Calculated properties

Q: What does r²SCAN+D3(BJ) give for the Sc_Sr defect in SrCeO3 in P3m1 (1 of 6 replaced) (remark: doubtful: the moment doesn't fit the electron count, so bands are partly filled on this k-mesh)?
A: The total spin magnetic moment of the cell is 0.830 Bohr magnetons and the maximum spin magnetic moment on a single atom is 0.293 Bohr magnetons.